Simulation summary

HF adsorbed on an aluminum-terminated RuAl(100) slab precovered with 14.9 fluorine atoms per nm² (slab area 1.07 × 10⁻¹⁴ cm² per cell) was studied in rev-vdW-DF2 (remark: the surface itself rearranges), where its F-H bond length within the adsorbate equals 0.94 Å.